Simulation summary

| Compound | System | Method | Remark | Zn 2p3/2 relative binding energy (substrate line set to zero) [eV] |
|---|---|---|---|---|
| wurtzite ZnO(10-10) face after fluorination to 11.9 F atoms per nm² | surface Zn atom (bonded to 2 F and 2 O, and to F of the adsorbate; 1.3 Å below the adsorbate-free surface's top heavy atom) beside reacted XeF2 (split into FXe (on O) and F (on Zn)), surface coverage 0.75 nm⁻² | PBEsol ΔSCF on r2SCAN+rVV10 geometries | its lab check passed, but had no case like this; the surface is metastable, as it has a lower form; other products may be lower | 0.56 |